Simulation summary

With r2SCAN meta-GGA, we obtain for filled skutterudite Fe$_{4}$LaSb$_{12}$ a formation energy of -0.1 eV per atom.

With r2SCAN+rVV10, we obtain for Ta2Se in P4/nmm a formation energy of -0.5 eV per atom.